clean (100)-oriented TiN surface, Al atom (in AlCl2; bonded to 2 Cl, and to N and Ti of the surface) of the adsorbed product of the step AlCl3 → AlCl2* + Cl*, adsorbate coverage of 0.86 per nm² by r2SCAN on r2SCAN+rVV10 geometries (remark: the product may have lower forms) => Bader charge on Al in the ground state 1.53 e, Bader charge on core-ionised Al, counting the hole's positive charge 1.35 e, ΔN_Bader of the adsorbate (core-hole state minus ground state, overestimates charge transfer) 0.98
rhombohedral LaAlO3 [R-3c], N on O's site next to a vacancy of Al, charge +2, atom: Al with 5 O at 1.78 to 1.88 Å, 3.6 Å from the defect by DFT (r2SCAN) => ground-state Bader charge of Al 2.50 e, Al Bader charge variation ΔQ with respect to the perfect lattice -0.02 e